DFT results

Within r2SCAN + harmonic transition-state theory, sulfur interstitial migration in cubic rhodium aluminide (Pm-3m) (remark: not checked against measurements; the small cell strains the interstitial, raising its energy; the small cell strains the saddle, raising its energy; most of the impurity would be trapped at vacancies, so a measured diffusivity would be lower) is found to have a log10 diffusivity (m²/s, T = 100 °C) of -15.0, a log10 diffusivity (m²/s, T = 400 °C) of -11.4, a log10 diffusivity (m²/s, T = 800 °C) of -9.7, an Arrhenius activation energy Ea of diffusion at 400 °C of 0.60 eV and a log₁₀[D₀/(m² s⁻¹)] at 400 °C of -6.9.
Within HSE06 on r2SCAN geometries, a Ga atom (bonded to 4 O; 2.15 Å from the defect) at an O vacancy with one H 2.6 Å away (charge -1; as H on metal; the missing O was bonded to 2 In and 1 Ga; the metals nearest to the vacant site are In at 1.4 Å, In at 1.9 Å, Ga at 2.2 Å, In at 3.4 Å and In at 3.4 Å) in non-crystalline In-Ga oxide of metal composition In:Ga = 2:1 (remark: such values missed their lab check; a learned potential made the glass; metals trap two of the electrons, and in HSE06 such forms are almost never as stable as charge +1) is found to have a ⁷¹Ga C_Q of -8.4 MHz.